Computed values

crystal	system	theory	remark	result
Ru(0001), with a quarter layer of O in hcp hollows (2×2)	reaction MoF6 → MoF5* + F*, 1.01 nm² cell, gas at 10 Pa	transition-state theory on rev-vdW-DF2//r²SCAN+rVV10	this method missed its lab check on sticking probabilities; a structure isn't fully relaxed	log10(k$_{rev}$/s⁻¹) at 250 °C 3.6
bare TiN(100) surface	reaction RuO4 → RuO3* + O* at a full inhibitor layer of isopropanol (bound by iPrOH → C3H7O* + ½ H2; 5.0 per nm²), less one molecule per cell,, 1.78 nm² supercell, gas pressure 10 Pa	transition-state theory on r²SCAN+rVV10	not checked against measurements; from a constrained structure, not a true saddle; other bonds change too; with estimated vibrations	log10(k$_{rev}$/s⁻¹) at 250 °C 11.4
bare W(110)	reaction C3H9Si* + H2O → C3H10OSi + H* at a full inhibitor layer of chlorotrimethylsilane (bound by SiMe3Cl → SiC3H9* + Cl*; 2.0 per nm²), 1.48 nm² cell, gas at 10 Pa	transition-state theory on r²SCAN+rVV10	this method missed its lab check on layers' densities and losses; a higher saddle may lie on the way; with estimated vibrations	log10(k$_{rev}$/s⁻¹) at 250 °C 0.3; log10 γ (γ = reaction probability per collision) at 250 °C -3.2
amorphous HfO2 with 6.7 OH per nm²	reaction O-H* + HfCp(NMe2)3 → O-Hf(C5H5)(NMe2)2* + HNMe2 (HfCp(NMe2)3 = (cyclopentadienyl)tris(dimethylamido)hafnium) at a full inhibitor layer of methanethiol (bound by MeSH + OH* → CH3S* + H2O; 3.3 per nm²), less one molecule per cell,, 1.19 nm² cell, gas at 10 Pa	transition-state theory on ωB97M-V//r²SCAN+rVV10	not checked against measurements; a spectator ligand has slipped on or left its metal; one patch of a glass that a learned potential made; with estimated vibrations	log10(k$_{rev}$/s⁻¹) at 250 °C 11.7
bare Mo(110) surface	reaction MoOF4 → MoF4* + O* at a full inhibitor layer of butanethiol (bound by BuSH → C4H9S* + ½ H2; 5.9 per nm²), less one molecule per cell,, 1.54 nm² supercell, gas pressure 10 Pa	transition-state theory on optB88-vdW//r²SCAN+rVV10	not checked against measurements; from a constrained structure, not a true saddle; the inhibitors move aside, over an unknown barrier; the rate leaves out the wait in a deeper state, so may be far too fast; the top may be a constrained point on the way into the layer; with estimated vibrations	log10(k$_{rev}$/s⁻¹) at 400 °C -1.1; log10 γ (γ = reaction probability per collision) at 400 °C 0.0
bare Cu(111) surface	reaction HfCp(NMe2)3 → C11H22HfN3* + H* (by C-H scission; HfCp(NMe2)3 = (cyclopentadienyl)tris(dimethylamido)hafnium) at a full inhibitor layer of ethanol (bound by EtOH → C2H5O* + ½ H2; 4.7 per nm²), 1.48 nm² supercell, gas pressure 10 Pa	transition-state theory on r²SCAN+rVV10	not checked against measurements; a product has no bond to the surface, and might desorb; the inhibitors move aside, over an unknown barrier; with estimated vibrations	log10(k$_{rev}$/s⁻¹) at 250 °C 12.0
a-Al$_2$O$_3$ with an OH site density of 7.2 sites/nm²	reaction O-H* + WF6 → O-WF5* + HF, 1.11 nm² supercell, gas pressure 10 Pa	transition-state theory on r²SCAN+rVV10	this method missed its lab check on sticking probabilities; a higher saddle may lie on the way; one patch of a glass that a learned potential made; other bonds change too; the slab has a lower form	log10(k$_{rev}$/s⁻¹) at 250 °C 8.7; log10 γ (γ = reaction probability per collision) at 250 °C 0.0